Task: estimate the GGA-PBE result for ZrMoN2 [P-3m1] (+1% uniaxial strain along [0001]).
Answer: density of electronic states g(E) within roughly 0.2 eV on either side of the Fermi level 0.301 states/eV per atom

Q: What does r²SCAN give for ordered Ge0.75Si0.25 [Pmn21] (uniaxial strain ε = +1.5% along [001])?
A: The theoretical electronic band gap is 0.18 eV.

Task: estimate the GGA-PBE result for Nb3Mn2CoB [Fd-3m].
Answer: cell length a 11.61 Å

Q: What does PBE+D3 give for B4NP3 [P-43m]?
A: The lowest zone-center optical phonon frequency (negative if imaginary) is 335.6 1/cm.

Task: estimate the LDA+U result for zinc metastannate [R32].
Answer: Debye temperature ΘD from the average sound velocity 452.1 K

Q: What does GGA-PBEsol give for AgIO6Sr2 [Fm-3m] (remark: without LO-TO splitting)?
A: The maximum zone-center phonon frequency (no LO-TO splitting) is 618 1/cm.

Task: estimate the PET-OMat-S (machine-learned potential) result for PtIn2 [Fm-3m].
Answer: formation energy from the elements -0.49 eV atom⁻¹

When Bi2Te3 (R-3m) is measured, the smallest direct gap is 0.18 eV.
Q: What does HSE03 give for bismuth telluride [Pnma]?
A: The theoretical lowest direct band-gap energy E_dir is 0.972 eV.

Task: estimate the MACE-MPA-0 (machine-learned potential) result for L10 CoPt.
Answer: formation energy from the elements -0.09 eV atom⁻¹

Task: estimate the GGA-PBE result for MnP-type platinum monogermanide [Pnma] (sheared by +4.5% between the [001] and [010] axes).
Answer: density of electronic states g(E) within roughly 0.2 eV on either side of the Fermi level 0.259 states/eV per atom

Task: estimate the GGA-PBE result for a two-dimensional structure of indium monoselenide (in-plane εxx = εyy = +0.75%).
Answer: direction-averaged hole mass mh (harmonic mean) 3.102 m₀, strain-induced change in total energy 0.448 meV/atom and average in-plane stress σ2D (+ tensile, − compressive) 0.472 N/m

Task: estimate the GGA-PBEsol result for Al2GaIn3Sb6 [P3m1].
Answer: cell length a 4.469 Å, unit cell dimension c 21.89 Å, density 5.258 g/cm^3, mean nearest-neighbour distance 2.704 Å, shortest Al–neighbor distance in the first coordination shell 2.655 Å and d_max from Al to its first coordination shell 2.709 Å

Q: What does PET-MAD-S 1.6 (machine-learned potential) give for ordered In0.5Ga0.5As [P3m1] (under biaxial strain of +0.75% in the (11-20) plane)?
A: The lowest zone-center optical phonon frequency (negative if imaginary) is 54.80 1/cm.

Task: estimate the GGA-PBEsol result for TaCrN2 [P-6m2].
Answer: volume per atom 9.4 Å³/atom

Task: estimate the GGA-PBE result for Co8MoNb2Ti [P-4m2] (under biaxial strain of +2% in the (100) plane).
Answer: density of electronic states g(E) within roughly 0.4 eV on either side of the Fermi level 1.591 states/eV per atom, spin polarisation near the Fermi level -16.19 %, largest local spin magnetic moment μ_spin 0.813 μ_B and mean in-plane stress σ∥ (positive = tensile) 6.708 GPa

Task: estimate the RPBE result for FeNi4Ru3 [R-3m] (P = 7.5 GPa).
Answer: volume per atom 12.1 Å³/atom